DFT results

LAK on r2SCAN geometries run on amorphous gallium zinc oxide with an atomic Ga:Zn ratio of 2:1, Ga atom (neighbours O at 1.81, 1.83, 1.90 and 1.99 Å; nearest metal Zn at 2.73 Å; 4.68 Å from the defect) at an O vacancy (charge +1; the missing O was bonded to 2 Ga and 1 Zn; nearest metals Ga at 1.8 Å, Zn at 1.9 Å, Ga at 2.2 Å, Ga at 2.7 Å and Zn at 3.3 Å) (remark: not checked against measurements; a learned potential made the glass; the isotropic part lacks core polarization; this form is never the stable one in HSE06) finished: ⁶⁹Ga isotropic HFC constant = 54.8 MHz, ⁶⁹Ga hyperfine tensor principal component with the smallest absolute value = 52.5 MHz, intermediate-magnitude ⁶⁹Ga A-tensor principal component = 52.7 MHz, principal value of A(⁶⁹Ga) with the largest magnitude = 59.1 MHz
HSE06 on r2SCAN geometries run on amorphous indium gallium zinc oxide with an atomic ratio of In:Ga:Zn = 2:3:1, Ga atom (neighbours O at 1.86, 1.89, 1.93 and 2.17 Å; H at 1.65 Å; nearest metal Ga at 3.16 Å; 1.65 Å from the defect) at an O vacancy holding one H (charge 0; as H on metal; the missing O was bonded to 2 In and 2 Ga; nearest metals Ga at 2.0 Å, Ga at 2.0 Å, In at 2.5 Å, In at 2.5 Å and In at 3.5 Å) (remark: not checked against measurements; a learned potential made the glass; this method's Ga and In couplings were 30 to 70% too small in two measured radicals; the isotropic part lacks core polarization; this form is never the stable one in HSE06) finished: ⁶⁹Ga isotropic HFC constant = 291 MHz, ⁶⁹Ga hyperfine tensor principal component with the smallest absolute value = 277 MHz, intermediate-magnitude ⁶⁹Ga A-tensor principal component = 278 MHz, principal value of A(⁶⁹Ga) with the largest magnitude = 318 MHz
HSE06 on r2SCAN geometries run on am-Ga2O3, Ga atom (neighbours O at 1.86, 1.96, 1.97, 1.97 and 2.01 Å; nearest metal Ga at 3.04 Å; 4.2 Å from the defect) at an O vacancy holding one H (charge 0; as H on metal; the missing O was bonded to 4 Ga; nearest metals Ga at 1.7 Å, Ga at 2.2 Å, Ga at 2.2 Å, Ga at 2.3 Å and Ga at 3.4 Å) (remark: not checked against measurements; a learned potential made the glass; this method's Ga and In couplings were 30 to 70% too small in two measured radicals; the isotropic part lacks core polarization; this form is never the stable one in HSE06) finished: ⁶⁹Ga isotropic HFC constant = 81.0 MHz, ⁶⁹Ga hyperfine tensor principal component with the smallest absolute value = 78.0 MHz, intermediate-magnitude ⁶⁹Ga A-tensor principal component = 79.0 MHz, principal value of A(⁶⁹Ga) with the largest magnitude = 86.0 MHz
LAK on r2SCAN geometries run on amorphous indium gallium zinc oxide with an atomic ratio of In:Ga:Zn = 1:2:1, Ga atom (neighbours O at 1.97, 1.97, 2.00 and 2.16 Å; nearest metal Zn at 2.93 Å; 1.99 Å from the defect) with the most spin in its sphere at an O vacancy holding one H (charge 0; as H on metal; the missing O was bonded to 1 In, 1 Ga and 1 Zn; nearest metals Zn at 1.7 Å, Ga at 2.0 Å, In at 2.6 Å, Ga at 3.1 Å and Ga at 3.3 Å) (remark: not checked against measurements; a learned potential made the glass; it may ionize in a larger cell; the isotropic part lacks core polarization; this form is never the stable one in HSE06) finished: ⁶⁹Ga isotropic HFC constant = 3364 MHz, ⁶⁹Ga hyperfine tensor principal component with the smallest absolute value = 3296 MHz, intermediate-magnitude ⁶⁹Ga A-tensor principal component = 3297 MHz, principal value of A(⁶⁹Ga) with the largest magnitude = 3498 MHz
r2SCAN run on amorphous indium gallium oxide with an atomic In:Ga ratio of 1:5, Ga atom (neighbours O at 1.84, 1.88, 1.94, 1.95 and 2.30 Å; nearest metal Ga at 2.81 Å; 4.32 Å from the defect) at an O vacancy with one H 3.0 Å away (charge 0; as H on metal; the missing O was bonded to 3 Ga; the metals nearest to the vacant site are Ga at 1.6 Å, Ga at 1.8 Å, Ga at 2.2 Å, Ga at 3.5 Å and Ga at 3.5 Å) (remark: not checked against measurements; a learned potential made the glass; this method's Ga and In couplings were 30 to 70% too small in two measured radicals; the isotropic part lacks core polarization; this form is never the stable one in HSE06) finished: ⁶⁹Ga isotropic HFC constant = 76.0 MHz, ⁶⁹Ga hyperfine tensor principal component with the smallest absolute value = 73.6 MHz, intermediate-magnitude ⁶⁹Ga A-tensor principal component = 74.1 MHz, principal value of A(⁶⁹Ga) with the largest magnitude = 80.4 MHz
HSE06 on r2SCAN geometries run on amorphous indium gallium zinc oxide with an atomic ratio of In:Ga:Zn = 1:1:2, Ga atom (neighbours O at 1.83, 1.83, 1.86 and 1.88 Å; nearest metal In at 3.18 Å; 7.27 Å from the defect) at an O vacancy (charge +1; the missing O was bonded to 2 Ga and 1 Zn; nearest metals Ga at 1.9 Å, Zn at 2.3 Å, Ga at 2.4 Å, Zn at 3.1 Å and Ga at 3.5 Å) (remark: not checked against measurements; a learned potential made the glass; this method's Ga and In couplings were 30 to 70% too small in two measured radicals; the isotropic part lacks core polarization; this form is never the stable one in HSE06) finished: ⁶⁹Ga isotropic HFC constant = 113 MHz, ⁶⁹Ga hyperfine tensor principal component with the smallest absolute value = 107 MHz, intermediate-magnitude ⁶⁹Ga A-tensor principal component = 108 MHz, principal value of A(⁶⁹Ga) with the largest magnitude = 124 MHz
HSE06 on r2SCAN geometries run on amorphous InGaZnO4 of low density (5.24 g/cm³), Ga atom (neighbours O at 1.84, 1.86 and 1.96 Å; nearest metal Zn at 2.74 Å; 1.85 Å from the defect) with the most spin in its sphere at an O vacancy holding one H (charge 0; as H on metal; the missing O was bonded to 2 Ga and 1 Zn; nearest metals Zn at 1.6 Å, Ga at 1.9 Å, Ga at 2.7 Å, Zn at 2.8 Å and Zn at 3.6 Å) (remark: not checked against measurements; a learned potential made the glass; this method's Ga and In couplings were 30 to 70% too small in two measured radicals; the isotropic part lacks core polarization; this form is never the stable one in HSE06) finished: ⁶⁹Ga isotropic HFC constant = 2669 MHz, ⁶⁹Ga hyperfine tensor principal component with the smallest absolute value = 2585 MHz, intermediate-magnitude ⁶⁹Ga A-tensor principal component = 2587 MHz, principal value of A(⁶⁹Ga) with the largest magnitude = 2835 MHz
LAK on r2SCAN geometries run on amorphous gallium zinc oxide with an atomic Ga:Zn ratio of 5:1, Ga atom (neighbours O at 1.87, 1.88 and 1.90 Å; nearest metal Ga at 2.86 Å; 1.7 Å from the defect) with the most spin in its sphere at an O vacancy with one H 2.9 Å away (charge 0; as H on metal; the missing O was bonded to 3 Ga; the metals nearest to the vacant site are Ga at 1.7 Å, Ga at 1.8 Å, Ga at 2.2 Å, Ga at 3.4 Å and Ga at 3.4 Å) (remark: not checked against measurements; a learned potential made the glass; the isotropic part lacks core polarization; this form is never the stable one in HSE06) finished: ⁶⁹Ga isotropic HFC constant = 2417 MHz, ⁶⁹Ga hyperfine tensor principal component with the smallest absolute value = 2343 MHz, intermediate-magnitude ⁶⁹Ga A-tensor principal component = 2344 MHz, principal value of A(⁶⁹Ga) with the largest magnitude = 2565 MHz